InGaZnO4 with an amorphous structure, metal with the most spin at an O vacancy holding one H (charge 0; with one electron trapped on metals) by HSE06 on r²SCAN geometries (remark: not checked against measurements; a learned potential made the glass; this method's Ga and In couplings were 30 to 70% too small in two measured radicals; the isotropic part lacks core polarization; such forms are almost never the stable ones; most sites may ionize in a larger cell; some sites aren't minima in HSE06; some sites ionize in HSE06) → isotropic ¹¹⁵In hyperfine coupling (mean over 11 sites where that is In) 5595 MHz, ¹¹⁵In isotropic hyperfine constant A_iso (lowest of the 11 sites at which that atom is In) 2261 MHz, isotropic hyperfine coupling constant (hfcc) of indium-115, maximum for the 11 sites in which that atom is indium 7978 MHz, scatter (1σ) of the isotropic ¹¹⁵In hyperfine coupling (over 11 sites where that is In) 1804 MHz